First-principles data

Al<sub>4</sub>InIr<sub>5</sub> (P4/mmm, #123)
functional: r²SCAN
a: 2.982 Å
cell length c: 15.86 Å
mass density: 13.93 g/cm^3
mean nearest-neighbour distance: 2.591 Å
min. internuclear distance: 2.541 Å

Ni2CuAl4 (R3m), neutral Al vacancy (site 1 of 4), 28-atom cell
functional: DFT-LDA
electronic density of states near the Fermi level (within about 0.4 eV): 0.512 states/eV per atom

GaMnNi<sub>2</sub>(100) surface (I4/mmm, #139), film thickness 7.5 Å
functional: DFT-LDA
remark: doubtful: it includes the strain energy of another functional's geometry
E<sub>surf</sub>: 2.3 J m⁻²

Sc2Ni3Zn (P63/mmc)
functional: r2SCAN+rVV10
ΔE<sub>f</sub>: -0.5 eV atom⁻¹

CuNiSr<sub>2</sub>P<sub>2</sub> (P-6m2, #187)
functional: GGA-PBEsol
bulk modulus K: 81 GPa

Ru<sub>5</sub>Cr<sub>8</sub> (R-3m, #166)
functional: mBEEF
calculated energy gap: 0.0 eV

AlPt<sub>2</sub>Pd (P4/mmm, #123)
functional: r²SCAN
calculated energy gap: 0.0 eV

MoZr<sub>3</sub>C<sub>2</sub>N<sub>2</sub> (P1, #1)
functional: HSE
electronic density of states near the Fermi level (within about 0.4 eV): 0.296 states/eV per atom

YLiS<sub>2</sub> (R-3m, #166)
functional: GGA-PBEsol
G<sub>H</sub>: 32.37 GPa
E<sub>Hill</sub>: 80.49 GPa
ν<sub>H</sub>: 0.243
speed of sound (longitudinal, polycrystalline): 5.309 km s⁻¹
polycrystalline transverse sound velocity: 3.092 km s⁻¹
Θ<sub>D</sub> (elastic): 378.7 K

LaBaSb (I4/mmm, #139), neutral interstitial H (H<sub>i</sub>), supercell of 30 atoms
functional: r²SCAN
electronic density of states near the Fermi level (within about 0.4 eV): 1.011 states/eV per atom

GaRbCs<sub>2</sub>F<sub>6</sub> (Fm-3m, #225), neutral Cs-on-Rb antisite (Cs<sub>Rb</sub>), supercell of 40 atoms
functional: HSE
calculated largest energy gap near the Fermi level: 8.330 eV
calculated highest occupied to lowest unoccupied eigenvalue gap: 8.330 eV

InTlF<sub>3</sub>(100) surface (I4/mmm, #139), film thickness 6.5 Å
functional: vdW-DF2
CBM depth below vacuum: 3.7 eV

Rb2ZrBr6 (Fm-3m), (111) surface, 6.1 Å film
functional: r²SCAN
CBM depth below vacuum: 3.4 eV

Ga<sub>2</sub>V<sub>2</sub>Nb, film with its surfaces parallel to the (001) planes, ~10 Å thick ({110} of the parent tetragonal lattice)
functional: GGA-PBEsol
calculated energy gap: 0.0 eV

CoNbSi (P4/nmm, #129)
functional: vdW-DF-cx
remark: doubtful: it includes the strain energy of another functional's geometry
ΔE<sub>f</sub>: -0.7 eV atom⁻¹

CaSrGe(10-10) surface (P-62m, #189), film thickness 13.9 Å
functional: GGA-PBEsol
E<sub>surf</sub>: 0.7 J m⁻²

AlIn<sub>3</sub>P<sub>4</sub>(11-20) surface (R-3m, #166), film thickness 5.7 Å
functional: MS-PBEl
remark: doubtful: it includes the strain energy of another functional's geometry
E<sub>surf</sub>: 0.7 J m⁻²

RhZr<sub>2</sub>Mg(110) surface (P4mm, #99), film thickness 4.6 Å
functional: WC
remark: doubtful
electronic density of states near the Fermi level (within about 0.2 eV): 0.897 states/eV per atom

Hf4C3O (Cmmm), N substituting for C (site 1 of 2), 1 in 12
functional: HSE
substitution energy E<sub>sub</sub>: -1.2 eV

Cu<sub>2</sub>Ti<sub>3</sub>Hf(110) surface (P4mm, #99), film thickness 4.2 Å
functional: HSE
WF: 4.2 eV

brownmillerite-type Al<sub>2</sub>Ca<sub>2</sub>O<sub>5</sub>
functional: SevenNet-0 (machine-learned potential)
mean atomic volume: 12 Å^3/atom

Ga<sub>3</sub>AlCa<sub>2</sub>B<sub>4</sub>O<sub>14</sub> (R3, #146)
functional: MACE-MPA-0 (machine-learned potential)
ΔE<sub>f</sub>: -2.7 eV atom⁻¹

CdZn5S5Se (R3)
functional: DD-r2SCANH
calculated largest energy gap near the Fermi level: 3.502 eV
calculated highest occupied to lowest unoccupied eigenvalue gap: 3.502 eV

InAgSr<sub>3</sub>(001) surface (Cmcm, #63), film thickness 11.3 Å
functional: HSE
remark: doubtful: it includes the strain energy of another functional's geometry
E<sub>surf</sub>: 0.5 J m⁻²

In<sub>2</sub>AuBa<sub>8</sub>(110) surface (C2/m, #12), film thickness 11.2 Å
functional: GGA-PBEsol
WF: 2.5 eV

Ru<sub>3</sub>ZrC (Pm-3m, #221), substitutional Y impurity at the Zr site (Y<sub>Zr</sub>), on 1 of 8 sublattice sites
functional: r²SCAN
substitution energy E<sub>sub</sub>: 0.4 eV

InRh<sub>2</sub>Pu<sub>2</sub>(100) surface (P4/mbm, #127), film thickness 11.1 Å
functional: DFT-LDA
WF: 3.5 eV

CoPt3 (Pm-3m), Rh substituting for Co, 1 in 8
functional: optB88-vdW
remark: doubtful
total spin magnetic moment of the cell: 19.97 Bohr magnetons

Co<sub>2</sub>HfB<sub>2</sub>(100) surface (I4/mmm, #139), film thickness 3.4 Å
functional: DFT-LDA
electronic density of states near the Fermi level (within about 0.2 eV): 1.055 states/eV per atom

Ba3SiO5 (I4/mcm), Lu substituting for Ba (8-fold site), 1 in 12
functional: DD-r2SCANH
calculated largest energy gap near the Fermi level: 3.295 eV
calculated highest occupied to lowest unoccupied eigenvalue gap: 2.284 eV
total spin magnetic moment of the cell: 1 Bohr magnetons
largest local magnetic moment (spin contribution): 0.255 Bohr magnetons

AlTi<sub>2</sub>BaO<sub>6</sub> (Cm, #8), neutral Ti vacancy defect (Vac<sub>Ti</sub>) (6-fold site), pure-element reservoirs, 30-atom supercell
functional: r2SCAN+rVV10
remark: doubtful: it includes the strain energy of another functional's geometry
formation enthalpy: 5.1 eV

SrRuFeO6 (P312)
functional: WC
remark: doubtful: it includes the strain energy of another functional's geometry
ΔE<sub>f</sub>: -1.6 eV atom⁻¹